| formula | case | functional | remark | polar displacement in the film's middle as a share of the bulk's (along the bulk's direction) [%] | polar displacement of the cations relative to the anions in the film's middle (in-plane magnitude) [Å] | polar displacement of the cations relative to the anions in the film's middle (toward the positive face) [Å] |
|---|---|---|---|---|---|---|
| Pca2_1 Hf0.5Zr0.5O2 (111) slab in vacuum (5 cation layers) | polar direction c, Hf/Zr/Hf/Zr plane sequence, per 45 Å² cell the positive face gains 2 F⁻ and the negative face has as many O replaced with F | r2SCAN+rVV10 | not checked against measurements; it may have no barrier to the lower form; only metastable | 181 | 0.419 | 0.315 |
| a free-standing (001) film of 6 cation layers cut from polar orthorhombic (Pca21) HfO2 | polar axis c, at +1.5% biaxial strain, with 1 × (OH⁻ added on the positive face and H⁺ added on the negative face) per 27 Å² cell | r2SCAN+rVV10 | not checked against measurements | 114 | 0.008 | 0.315 |
| Pca2_1 ZrO2 (101) slab in vacuum (8 cation layers) | top and bottom surfaces each with 1 adsorbed H2O per 37 Å² cell, polar direction c | r2SCAN+rVV10 | not checked against measurements; it may have no barrier to the lower form; only metastable | 60 | 0.180 | 0.068 |